With r2SCAN, we obtain for the C–Ge complex (C(O)–Ge(Si)) in alpha-quartz SiO2 (P3_221) (charge 0, C1 symmetry, atom: the defect's C, with 1 Si and 1 Ge as neighbours) a maximum eigenvalue of the atom's 3×3 on-site Hessian block (all other atoms frozen) of 41.2 eV/Å², an on-site force constant along the intermediate principal axis (all other atoms fixed) of 9.08 eV/Å² and a self-force constant along the softest principal axis with the rest of the lattice frozen of 3.57 eV/Å².
With r2SCAN, we obtain for C on Si's site next to O on N's site in β-Si3N4 (P63/m) (charge +1, Cs symmetry, atom: the defect's O, with 2 Si as neighbours) a maximum eigenvalue of the atom's 3×3 on-site Hessian block (all other atoms frozen) of 45.2 eV/Å², an on-site force constant along the intermediate principal axis (all other atoms fixed) of 16.4 eV/Å² and a self-force constant along the softest principal axis with the rest of the lattice frozen of 7.81 eV/Å².
Calculations on interstitial O next to interstitial O in bixbyite In2O3 (Ia-3) (charge 0, C1 symmetry, atom: one of the defect's two O, with 1 O and 2 In as neighbours) with r2SCAN yield a maximum eigenvalue of the atom's 3×3 on-site Hessian block (all other atoms frozen) of 28.0 eV/Å², an on-site force constant along the intermediate principal axis (all other atoms fixed) of 15.0 eV/Å² and a self-force constant along the softest principal axis with the rest of the lattice frozen of 2.87 eV/Å².
With r2SCAN, we obtain for the F–Si complex (F(O)–Si(Hf)) in monoclinic HfO2 (P2_1/c) (charge +1, at a 3-fold site of O, C1 symmetry, atom: the defect's Si, with 5 O as neighbours) a maximum eigenvalue of the atom's 3×3 on-site Hessian block (all other atoms frozen) of 30.4 eV/Å², an on-site force constant along the intermediate principal axis (all other atoms fixed) of 24.1 eV/Å² and a self-force constant along the softest principal axis with the rest of the lattice frozen of 23.3 eV/Å².